First-principles data

## ordered AlP0.6As0.4 (R3m)
PET-OMAD-S (machine-learned potential) results
remark: without LO-TO splitting
top zone-centre optical mode: 450 cm^-1

## MgCdZn2Se4 (Pm), +1.6% biaxial strain in the (001) plane
DFT-PBE results
unit-cell parameter a: 6.988 Å
cell parameter along the b axis: 4.243 Å
c: 7.118 Å
density ρ: 4.590 g cm⁻³
mean nearest-neighbor separation: 2.536 Å
distance from zinc to the closest atom in its first coordination shell: 2.499 Å